First-principles data

rigid-ion Morse (force field) predicts that the alpha-lithium oxide(111) surface (10.5 Å thick layer) has a γ_surf of 0.65 J m-2.

PET-OMat-S (machine-learned potential) gives the copper indium telluride(110) surface [No. 122] (8.9 Å thick layer) a γ_surf of 0.29 J m-2.